DFT results

F7Pu2Rb (Cmmm, #65)
functional: r²SCAN+U
rubidium electric field gradient (Vzz): -3.75 ×10²¹ V/m²
asymmetry parameter of the electric field gradient at Rb: 0.62
magnitude of e²qQ/h at the Rb site: 12.1 MHz
highest ν_NQR(Rb): 6.44 MHz

NbW8 (I4/mmm, #139)
functional: r²SCAN
niobium electric field gradient (Vzz): -1.54 ×10²¹ V/m²
asymmetry parameter of the electric field gradient at Nb: 0.00
magnitude of e²qQ/h at the Nb site: 11.9 MHz
highest ν_NQR(Nb): 1.99 MHz

Ba3N8O6P6 (P-3, #147)
functional: r²SCAN
phosphorus electric field gradient (Vzz): 4.36 ×10²¹ V/m²
asymmetry parameter of the electric field gradient at P: 0.23
oxygen electric field gradient (Vzz): 8.49 ×10²¹ V/m²
asymmetry parameter of the electric field gradient at O: 0.09
magnitude of e²qQ/h at the O site: 5.25 MHz
highest ν_NQR(O): 1.57 MHz

A15 GeMo3
functional: r²SCAN
molybdenum electric field gradient (Vzz): 2.82 ×10²¹ V/m²
asymmetry parameter of the electric field gradient at Mo: 0.00
magnitude of e²qQ/h at the Mo site: 1.50 MHz
highest ν_NQR(Mo): 0.450 MHz
germanium electric field gradient (Vzz): 0.00 ×10²¹ V/m²

Br5KLiPu (C2/c, #15)
functional: r²SCAN+U
potassium electric field gradient (Vzz): 1.92 ×10²¹ V/m²
asymmetry parameter of the electric field gradient at K: 0.34
magnitude of e²qQ/h at the K site: 2.80 MHz
highest ν_NQR(K): 1.43 MHz
lithium electric field gradient (Vzz): 0.024 ×10²¹ V/m²
asymmetry parameter of the electric field gradient at Li: 0.46

orthorhombic S2Si
functional: r²SCAN+rVV10
silicon electric field gradient (Vzz): -0.50 ×10²¹ V/m²
asymmetry parameter of the electric field gradient at Si: 0.51
sulfur electric field gradient (Vzz): -12.6 ×10²¹ V/m²
asymmetry parameter of the electric field gradient at S: 0.63
magnitude of e²qQ/h at the S site: 21.1 MHz
highest ν_NQR(S): 11.2 MHz

Ca2MgAg2 (P4/mbm)
functional: r²SCAN
calcium electric field gradient (Vzz): 1.17 ×10²¹ V/m²
asymmetry parameter of the electric field gradient at Ca: 0.26
magnitude of e²qQ/h at the Ca site: 1.15 MHz
highest ν_NQR(Ca): 0.246 MHz
magnesium electric field gradient (Vzz): 0.98 ×10²¹ V/m²
asymmetry parameter of the electric field gradient at Mg: 0.00

RbK2(CO3)2 (R-3m)
functional: r²SCAN
rubidium electric field gradient (Vzz): -8.02 ×10²¹ V/m²
asymmetry parameter of the electric field gradient at Rb: 0.00
magnitude of e²qQ/h at the Rb site: 25.9 MHz
highest ν_NQR(Rb): 13.0 MHz
potassium electric field gradient (Vzz): 1.10 ×10²¹ V/m²
asymmetry parameter of the electric field gradient at K: 0.00